DFT results

* WAs2 (C2/m), +2% uniaxial strain along [010]: MS2 density of states within about 0.2 eV of the Fermi level 0.404 states/eV per atom
* trigonal diniobium carbide (Nb$_2$C) (P$\bar{3}$m1): r²SCAN density of states within about 0.2 eV of the Fermi level 0.327 states/eV per atom
* rhombohedral Ga$_4$P$_3$As (R$\bar{3}$m), constrained to the In$_4$P$_3$As lattice: SCAN+rVV10 density of states within about 0.2 eV of the Fermi level 0.464 states/eV per atom
* tetragonal intermetallic Ni$_2$CuGa (I$\bar{4}$m2): HSE06 density of states within about 0.2 eV of the Fermi level 0.338 states/eV per atom, mean Fermi velocity 7.773 10⁵ m/s
* orthorhombic intermetallic Ba$_2$Pd$_3$ (Immm): PBEsol+SOC density of states within about 0.2 eV of the Fermi level 0.336 states/eV per atom
* Ir2Ag5 (C2/m): PBEsol density of states within about 0.2 eV of the Fermi level 0.837 states/eV per atom
* Ti2ZrC3 (Immm): HSE06 density of states within about 0.2 eV of the Fermi level 0.103 states/eV per atom
* tetragonal intermetallic W$_2$Rh$_2$CuAl$_3$ (P4mm), constrained to the W$_2$Ag$_2$CuAl$_3$ lattice: r²SCAN density of states within about 0.2 eV of the Fermi level 0.493 states/eV per atom
* tetragonal intermetallic WPtRu (P4/nmm): r²SCAN density of states within about 0.2 eV of the Fermi level 0.575 states/eV per atom, Drude plasma energy (mean over directions) 5.508 eV, Drude plasma energy (in the basal plane) 6.423 eV, resistivity times mean free path, ρλ (mean over directions) 9.708 10⁻¹⁶ Ω m², resistivity times mean free path, ρλ (in the basal plane) 7.097 10⁻¹⁶ Ω m², resistivity times mean free path, ρλ (along c) 36.72 10⁻¹⁶ Ω m²
* ScPd2Cu (P4/mmm): r²SCAN density of states within about 0.2 eV of the Fermi level 0.330 states/eV per atom, mean Fermi velocity 2.865 10⁵ m/s, Drude plasma energy (mean over directions) 2.697 eV, Drude plasma energy (in the basal plane) 2.695 eV, Drude plasma energy (along c) 2.702 eV, resistivity times mean free path, ρλ (mean over directions) 41.44 10⁻¹⁶ Ω m²
* tetragonal Sc$_4$Zr$_2$Al$_2$ON (I4/mmm), constrained to the Sc$_4$Zr$_2$In$_2$ON lattice: r²SCAN density of states within about 0.2 eV of the Fermi level 0.679 states/eV per atom
* L10 NbIr, biaxially strained by -1.6% in the (110) plane: HSE06 density of states within about 0.2 eV of the Fermi level 0.650 states/eV per atom, mean Fermi velocity 7.366 10⁵ m/s, energy relative to the unstrained cell 11.62 meV/atom, mean in-plane stress, positive in tension -7.528 GPa
* tetragonal intermetallic CaPdAl$_6$ (P4/mmm): HISS density of states within about 0.2 eV of the Fermi level 0.246 states/eV per atom
* tetragonal SrPd$_2$SiSb (I4mm): rev-vdW-DF2 density of states within about 0.2 eV of the Fermi level 0.511 states/eV per atom
* tetragonal intermetallic TaRh$_2$Al (P4/mmm): LDA density of states within about 0.2 eV of the Fermi level 0.512 states/eV per atom, mean Fermi velocity 5.848 10⁵ m/s
* tetragonal intermetallic RhCu$_2$Al$_3$ (P4/mmm): M06-SX density of states within about 0.2 eV of the Fermi level 0.228 states/eV per atom